Computed values

Eu(OH)2·H2O (Pmc2_1) was studied in r2SCAN, where its formation energy equals -1.60 eV atom⁻¹.
ZnNi2O3 (P-3m1) was studied in r2SCAN+U, where its mass density equals 6.84 g/cc and its energy above the lowest-energy combination of other phases equals 41 meV/atom.
Within r2SCAN+U+rVV10, Bi2MnFeO6 (Pm) is found to have an average volume per atom of 13.1 A^3/atom.
Within r2SCAN, BaAu2O4 (I4_1/a) is found to have a mass density of 9.18 g/cc, an energy above the lowest-energy combination of other phases of -226 meV/atom and a cohesion energy of 4.07 eV atom⁻¹.
Within r2SCAN, cubic double perovskite cesium silver antimony iodide (no spin) is found to have a calculated energy gap of 0.61 eV.
K2Sr(O2)2 (P-4m2) was studied in r2SCAN, where its average volume per atom equals 16.0 A^3/atom.
Sc3Ni4Si4 (Immm) was studied in PBEsol, where its formation energy equals -0.92 eV atom⁻¹.
Within r2SCAN, HfTa4As4 (I4/m) is found to have a bulk modulus K of 126 GPa.
Within PBE, Ba2PdO3 (Immm) is found to have a formation energy of -1.97 eV atom⁻¹.
Within r2SCAN, Os3Al (Fm-3m) is found to have a mass density of 17.52 g/cc, an energy above the lowest-energy combination of other phases of 430 meV/atom, a cohesion energy of 6.80 eV atom⁻¹ and a density of states at the Fermi level of 0.52 per eV per atom.
Mn3SnH (Pm-3m) was studied in r2SCAN, where its net spin moment equals 0.00 μB/atom.
LiNiOF (P4/nmm) was studied in r2SCAN+U, where its formation energy equals -2.18 eV atom⁻¹.
CsLaTiO4 (P4/nmm) was studied in HSE06, where its calculated energy gap equals 3.43 eV.
LuZn2PS2 (P6_3mc) was studied in r2SCAN+rVV10, where its formation energy equals -1.25 eV atom⁻¹.
Within r2SCAN, Eu2MoO6 (I-42m) is found to have a calculated minimum direct band gap of 0.07 eV.
K4OBr2 (I4/mmm) was studied in HSE06, where its calculated minimum direct band gap equals 2.19 eV.